At the DFT (PBE) level, MoSiC₂ (space group R3m, rhombohedral) shows a ΔH_f of 0.27 eV/atom.
At the SevenNet-0+D3(BJ) (machine-learned potential) level, GaInO₃ (gallium indium oxide) (space group R3̄, rhombohedral) shows a ΔH_f of -1.79 eV/atom.
At the SevenNet-l3i5 (machine-learned potential) level, Ag12Sn3Sb (space group Pmm2) shows a ΔH_f of -0.01 eV/atom.
According to PET-OMat-S (machine-learned potential), Pt₂Bi₃Sb (platinum bismuth antimonide) (space group R3̄, rhombohedral) has a ΔH_f of -0.25 eV/atom.